Ti4C3N in C2/m, dilute Cu solute; r²SCAN; heat of solution of Cu 2.68 eV; heat of solution of Cu at saturation 2.68 eV; change of volume by one atom of Cu 10.3 Å³; excess of the heat at saturation over that from the element 0.00 eV